Simulation summary

r2SCAN meta-GGA gives MgZnGeSi2O8 (Cm) a Zn–neighbour distance averaged over the 6 closest atoms of 2.113 Å and a Mg–neighbour distance averaged over the 6 closest atoms of 2.083 Å.
HISS gives a NiAu2(001) slab (C2/m) (slab thickness = 20.1 Å) a total magnetic moment per atom of 0.34 Bohr magnetons per atom.
rev-vdW-DF2 predicts that a neutral Si monovacancy in Ti5Si (R32) (in the titanium-rich limit, using a cell of 24 atoms) (remark: doubtful: it includes the strain energy of another functional's geometry) has a defect formation enthalpy ΔHf of 2.37 eV.
DFT-LDA gives GeTe (R-3m) an electronic DOS in a window of about ±0.2 eV centered on the Fermi energy of 0.068 states/eV per atom.
HISS gives a neutral Mo-on-Li antisite (site 1 of 2) in LiMoS2 (P-1) (32-atom cell) a total spin magnetic moment of the cell of 1 Bohr magnetons.
r²SCAN+D3(BJ) gives Cs2PtCl2Br2 (Pmm2) (remark: doubtful) a directionally averaged hole effective mass (harmonic mean) of 4.552 m_e.
r2SCAN meta-GGA predicts that Pb substituting for In in InCoF6 (R-3) (1 in 4) (remark: doubtful: the run may have ended in a false, metastable or unconverged electronic or spin state) has an electronic DOS in a window of about ±0.4 eV centered on the Fermi energy of 0.231 states/eV per atom and an electron spin polarization in an energy window around EF of -100 %.
r2SCAN meta-GGA gives Mo3PdSe8 (R-3) a theoretical energy gap of 0.00 eV.